[PBEsol] orthorhombic Sn2CdPbTe3Se [Pmmm, #47] (remark: doubtful: the cell and its end members may not have kept one structure): mixing enthalpy with respect to Pmmm PbCdSn2Se4 and Pmmm PbCdSn2Te4 = 13.28 meV per atom